Computed values

Formula  System  Functional  Result
gaseous MoF5(NH2)  name: amidopentafluoromolybdenum  ωB97M-V//ωB97X-D3(BJ)  weight of N-centered 2p orbitals in the vertical-ionization hole orbital 71 %; weight of F-centered 2p orbitals in the vertical-ionization hole orbital 16 %; weight of Mo-centered 4d orbitals in the vertical-ionization hole orbital 12 %; rms radius of the hole orbital for vertical ionization 1.4 Å
gaseous Ga(NEt2)2  name: bis(diethylamido)gallium  ωB97M-V//ωB97X-D3(BJ)  weight of N-centered 2p orbitals in the vertical-ionization hole orbital 30 %; weight of Ga-centered 4s orbitals in the vertical-ionization hole orbital 28 %; weight of Ga-centered 4p orbitals in the vertical-ionization hole orbital 24 %; weight of H-centered 1s orbitals in the vertical-ionization hole orbital 6 %; weight of C-centered 2p orbitals in the vertical-ionization hole orbital 5 %; contribution from outside the free atoms' occupied shells to the orbital emptied by vertical ionisation 4 %
gaseous In(NMe2)3  name: tris(dimethylamido)indium  ωB97M-V//ωB97X-D3(BJ)  weight of N-centered 2p orbitals in the vertical-ionization hole orbital 76 %; weight of H-centered 1s orbitals in the vertical-ionization hole orbital 18 %; rms radius of the hole orbital for vertical ionization 1.9 Å
gaseous Mg(NH2)(NEtMe)  name: amido(ethylmethylamido)magnesium  ωB97M-V//ωB97X-D3(BJ)  weight of N-centered 2p orbitals in the vertical-ionization hole orbital 77 %; weight of H-centered 1s orbitals in the vertical-ionization hole orbital 19 %; rms radius of the hole orbital for vertical ionization 1.5 Å
gaseous WF5(NEt2)  name: (diethylamido)pentafluorotungsten  ωB97M-V//ωB97X-D3(BJ)  weight of N-centered 2p orbitals in the vertical-ionization hole orbital 52 %; weight of W-centered 5d orbitals in the vertical-ionization hole orbital 14 %; weight of C-centered 2p orbitals in the vertical-ionization hole orbital 13 %; weight of F-centered 2p orbitals in the vertical-ionization hole orbital 12 %; weight of H-centered 1s orbitals in the vertical-ionization hole orbital 6 %; rms radius of the hole orbital for vertical ionization 1.8 Å
gaseous SiH2(NH2)2  name: diaminosilane  ωB97M-V//ωB97X-D3(BJ)  weight of N-centered 2p orbitals in the vertical-ionization hole orbital 73 %; weight of H-centered 1s orbitals in the vertical-ionization hole orbital 21 %; rms radius of the hole orbital for vertical ionization 1.8 Å
gaseous Si(NEtMe)(OMe)3  name: (ethylmethylamino)trimethoxysilane  ωB97M-V//ωB97X-D3(BJ)  weight of N-centered 2p orbitals in the vertical-ionization hole orbital 68 %; weight of H-centered 1s orbitals in the vertical-ionization hole orbital 13 %; weight of C-centered 2p orbitals in the vertical-ionization hole orbital 8 %; weight of O-centered 2p orbitals in the vertical-ionization hole orbital 6 %; rms radius of the hole orbital for vertical ionization 1.6 Å
gaseous PH2(NHtBu)  name: (tert-butylamino)phosphine  ωB97M-V//ωB97X-D3(BJ)  weight of N-centered 2p orbitals in the vertical-ionization hole orbital 70 %; weight of H-centered 1s orbitals in the vertical-ionization hole orbital 13 %; weight of C-centered 2p orbitals in the vertical-ionization hole orbital 12 %; rms radius of the hole orbital for vertical ionization 1.6 Å
gaseous SnH2(NH2)2  name: diamidodihydridotin  ωB97M-V//ωB97X-D3(BJ)  weight of N-centered 2p orbitals in the vertical-ionization hole orbital 98 %; rms radius of the hole orbital for vertical ionization 2.0 Å
gaseous As(NCO)3  name: tris(isocyanato)arsine  ωB97M-V//ωB97X-D3(BJ)  weight of N-centered 2p orbitals in the vertical-ionization hole orbital 40 %; weight of As-centered 4p orbitals in the vertical-ionization hole orbital 22 %; weight of O-centered 2p orbitals in the vertical-ionization hole orbital 17 %; weight of As-centered 4s orbitals in the vertical-ionization hole orbital 14 %; rms radius of the hole orbital for vertical ionization 2.2 Å
gaseous GaMe2(NMe2)  name: (dimethylamido)dimethylgallium  ωB97M-V//ωB97X-D3(BJ)  weight of N-centered 2p orbitals in the vertical-ionization hole orbital 71 %; weight of H-centered 1s orbitals in the vertical-ionization hole orbital 18 %; weight of Ga-centered 4p orbitals in the vertical-ionization hole orbital 6 %; rms radius of the hole orbital for vertical ionization 1.5 Å
gaseous SnF2(NH2)2  name: diamidodifluorotin  ωB97M-V//ωB97X-D3(BJ)  weight of N-centered 2p orbitals in the vertical-ionization hole orbital 89 %; weight of F-centered 2p orbitals in the vertical-ionization hole orbital 5 %; rms radius of the hole orbital for vertical ionization 1.6 Å
gaseous VO(NH2)3  name: triamidooxovanadium  ωB97M-V//ωB97X-D3(BJ)  weight of N-centered 2p orbitals in the vertical-ionization hole orbital 96 %; rms radius of the hole orbital for vertical ionization 2.0 Å
gaseous Sn(tBu)(NMe2)3  name: (tert-butyl)tris(dimethylamido)tin  ωB97M-V//ωB97X-D3(BJ)  weight of N-centered 2p orbitals in the vertical-ionization hole orbital 78 %; weight of H-centered 1s orbitals in the vertical-ionization hole orbital 18 %; rms radius of the hole orbital for vertical ionization 2.3 Å
gaseous Ir(iPr-amd)(CO)2  name: dicarbonyl(N,N'-diisopropylacetamidinato)iridium  ωB97M-V//ωB97X-D3(BJ)  weight of N-centered 2p orbitals in the vertical-ionization hole orbital 70 %; weight of Ir-centered 5d orbitals in the vertical-ionization hole orbital 15 %; weight of C-centered 2p orbitals in the vertical-ionization hole orbital 8 %; rms radius of the hole orbital for vertical ionization 2.0 Å
gaseous GaMe2(NHMe)  name: dimethyl(methylamido)gallium  ωB97M-V//ωB97X-D3(BJ)  weight of N-centered 2p orbitals in the vertical-ionization hole orbital 78 %; weight of H-centered 1s orbitals in the vertical-ionization hole orbital 11 %; weight of Ga-centered 4p orbitals in the vertical-ionization hole orbital 6 %; rms radius of the hole orbital for vertical ionization 1.4 Å
gaseous Hf(NHMe)(OMe)3  name: trimethoxo(methylamido)hafnium  ωB97M-V//ωB97X-D3(BJ)  weight of N-centered 2p orbitals in the vertical-ionization hole orbital 74 %; weight of H-centered 1s orbitals in the vertical-ionization hole orbital 10 %; weight of O-centered 2p orbitals in the vertical-ionization hole orbital 7 %; weight of Hf-centered 5d orbitals in the vertical-ionization hole orbital 5 %; rms radius of the hole orbital for vertical ionization 1.6 Å
gaseous BH2(NEtMe)  name: (ethylmethylamino)borane  ωB97M-V//ωB97X-D3(BJ)  weight of N-centered 2p orbitals in the vertical-ionization hole orbital 59 %; weight of B-centered 2p orbitals in the vertical-ionization hole orbital 14 %; weight of H-centered 1s orbitals in the vertical-ionization hole orbital 13 %; weight of C-centered 2p orbitals in the vertical-ionization hole orbital 11 %; rms radius of the hole orbital for vertical ionization 1.5 Å